## LiSr3As2H (#62)
r2SCAN shifted to the HSE06 gap results
refractive index along the a axis at 589 nm: 2.95
index of refraction along b at a wavelength of 589 nm: 3.07
n (E ∥ c, λ = 589 nm): 3.01

## SrBiCuTe3 (#11)
r2SCAN shifted to the HSE06 gap+SOC results
index of refraction along b at a wavelength of 589 nm: 4.16
RI at 589 nm (vibration direction 5° from a): 4.24
589 nm index of refraction with vibration direction nearly normal to (001): 4.63

## BaMn8O16 (P2/c)
r2SCAN+U shifted to the HSE06 gap results
RI at 589 nm (vibration direction 26° from a): 2.62
index of refraction along b at a wavelength of 589 nm: 2.85
index of refraction at 589 nm for light polarized 17° from the c-axis: 3.28

## SrCrSn2F8 (#47)
r2SCAN+U shifted to the HSE06 gap results
refractive index along the a axis at 589 nm: 1.76
index of refraction along b at a wavelength of 589 nm: 1.74
n (E ∥ c, λ = 589 nm): 1.74